{"formula": "Bi₄O₄TeSe", "sg": "Cmmm, orthorhombic", "xc": "DFT-PBEsol", "Te–neighbour distance averaged over the 20 closest atoms [Å]": 3.588}